Calculated properties

Titanium incorporated on the carbon sublattice in 4H-SiC (4H, h-site C, charge +1, 1 unpaired electron, Ti relaxed away from the site like an interstitial beside a vacancy, without free-carrier scattering, averaged over crystal directions) was studied in PBEsol (partly with r2SCAN force constants) + T-matrix and Boltzmann transport (remark: the same calculation in r2SCAN missed its lab check on dopants that give free carriers; the defect's scattering is probably a little low; leaves out scattering by the defect's spin or reorientation; from a small supercell, whose images affect the defect strongly), where its lattice thermal conductivity at 300 K (1e17 defects/cm³) equals 423 W/(m K), its lattice thermal conductivity at 300 K (1e18 defects/cm³) equals 403 W/(m K), its lattice thermal conductivity at 300 K (1e19 defects/cm³) equals 301 W/(m K) and its lattice thermal conductivity at 300 K (1e20 defects/cm³) equals 147 W/(m K).
Within r2SCAN + T-matrix and Boltzmann transport, a nitrogen interstitial in β-Ga2O3 in C2/m (neutral, 1 unpaired electron, 1e20 defects/cm³, axes b < c < a) (remark: this method missed its lab check; leaves out scattering by the defect's spin or reorientation) is found to have a lattice thermal conductivity at 300 K (along a) of 13.0 W/(m K), a lattice thermal conductivity at 300 K (along b) of 20.0 W/(m K) and a lattice thermal conductivity at 300 K (perpendicular to a and b) of 16.7 W/(m K).
Within r2SCAN + T-matrix and Boltzmann transport, a substitutional barium dopant in cubic diamond (C) (+2 charge state with 2 unpaired e⁻, excluding scattering by free carriers) (remark: this method missed its lab check on dopants that give free carriers; leaves out scattering by the defect's spin or reorientation) is found to have a lattice thermal conductivity at 300 K (1e17 defects/cm³) of 2320 W/(m K), a lattice thermal conductivity at 300 K (1e18 defects/cm³) of 2150 W/(m K), a lattice thermal conductivity at 300 K (1e19 defects/cm³) of 1360 W/(m K) and a lattice thermal conductivity at 300 K (1e20 defects/cm³) of 389 W/(m K).
Interstitial C in zinc-blende BP in F-43m (neutral, 1e20 defects/cm³) was studied in HSE06 (partly with r2SCAN force constants) + T-matrix and Boltzmann transport (remark: the same calculation in r2SCAN missed its lab check; from a small supercell, whose images affect the defect strongly), where its lattice thermal conductivity at 300 K (with only the defect's force-constant change, as if it had no mass) equals 140 W/(m K).
B on In's site in ZnInGaO4 in R3m (ordered model, charge +3, 1 unpaired electron, B relaxed off the site, no free-carrier scattering, 1e20 defects/cm³, averaged over directions) was studied in HSE06 (partly with r2SCAN force constants) + T-matrix and Boltzmann transport (remark: the same calculation in r2SCAN missed its lab check on dopants that give free carriers; the defect's scattering is probably a little low; leaves out scattering by the defect's spin or reorientation; the real, disordered material conducts heat much less well), where its lattice thermal conductivity at 300 K (with only the defect's force-constant change) equals 15.5 W/(m K).
Interstitial Ta in diamond cubic Si in Fd-3m (charge +2, 3 unpaired electrons, no free-carrier scattering) was studied in HSE06 (partly with r2SCAN force constants) + T-matrix and Boltzmann transport (remark: the same calculation in r2SCAN missed its lab check on dopants that give free carriers; leaves out scattering by the defect's spin or reorientation), where its lattice thermal conductivity at 300 K (1e17 defects/cm³) equals 172 W/(m K), its lattice thermal conductivity at 300 K (1e18 defects/cm³) equals 162 W/(m K), its lattice thermal conductivity at 300 K (1e19 defects/cm³) equals 118 W/(m K) and its lattice thermal conductivity at 300 K (1e20 defects/cm³) equals 49.9 W/(m K).
Within PBEsol (partly with r2SCAN force constants) + T-matrix and Boltzmann transport, a manganese interstitial in alpha-Al2O3 (1 × 10^20 defects per cm^3, each with charge +3 and 2 unpaired electrons, no phonon scattering by free carriers) (remark: the same calculation in r2SCAN missed its lab check on dopants that give free carriers; the defect's scattering is probably a little low; leaves out scattering by the defect's spin or reorientation) is found to have a lattice thermal conductivity at 300 K (perpendicular to c) of 26.5 W/(m K) and a lattice thermal conductivity at 300 K (along c) of 26.8 W/(m K).
Within r2SCAN + T-matrix and Boltzmann transport, a magnesium interstitial in cubic BN in F-43m (charge-neutral) (remark: this method missed its lab check; rough, as it's largely extrapolated to long waves) is found to have a lattice thermal conductivity at 300 K (1e21 defects/cm³) of 81.5 W/(m K).